DFT results

Al₃IrHf₃Si₂ (P31m, no. 157) by HSE12s -> density of states within about 0.4 eV of the Fermi level 0.472 states/eV per atom
Zr5Si3 (Fmmm) by r²SCAN+SOC -> density of states within about 0.4 eV of the Fermi level 0.890 states/eV per atom
zirconium monosulfide (P4/nmm, no. 129), sulfur-site phosphorus (P_S), substituted fraction x = 1/16 by vdW-DF-cx -> density of states within about 0.4 eV of the Fermi level 0.600 states/eV per atom
VSnS2Se2 (P-3m1) by rVV10 -> density of states within about 0.4 eV of the Fermi level 0.420 states/eV per atom, spin polarisation near the Fermi level 71.51 %, largest spin moment on one atom 1.214 μB
Pd2Cu3 (C2/m), Au substituting for Pd, 1 in 12 by DFT-HSE06 -> density of states within about 0.4 eV of the Fermi level 0.233 states/eV per atom
Zr2TaSiC4 (P3m1) by DFT-PBEsol -> density of states within about 0.4 eV of the Fermi level 0.316 states/eV per atom
Cu₂GdO₄ (I4₁/a, no. 88), oxygen-site nitrogen (N_O), substituted fraction x = 1/16 by DFT-PBEsol -> density of states within about 0.4 eV of the Fermi level 0.373 states/eV per atom, spin polarisation near the Fermi level 20.42 %, net spin moment of the cell 30.59 μB, largest spin moment on one atom 6.894 μB
Ga₃Mg₆Ba₂ (P31m, no. 157) by DFT (LDA) -> density of states within about 0.4 eV of the Fermi level 0.670 states/eV per atom
ZnMgSrGe₂ (I4̄m2, no. 119) by DFT-HSE06 -> density of states within about 0.4 eV of the Fermi level 0.228 states/eV per atom
Sn₄AuCu₃Sr₂ (P1, no. 1) by DFT-r2SCAN -> density of states within about 0.4 eV of the Fermi level 0.365 states/eV per atom, energy of mixing from SrCu2Sn2 and SrAu2Sn2 in the C2/m structure -0.874 meV/atom
Al₂VHf (P4/mmm, no. 123), neutral carbon interstitial (Cᵢ), 32-atom host supercell by DFT-PBEsol -> density of states within about 0.4 eV of the Fermi level 0.740 states/eV per atom
Zr₃HfSe₆Te₂ (P3m1, no. 156), selenium-site bismuth (Bi_Se) (site 2 of 6), substituted fraction x = 1/18 by rVV10 -> density of states within about 0.4 eV of the Fermi level 0.316 states/eV per atom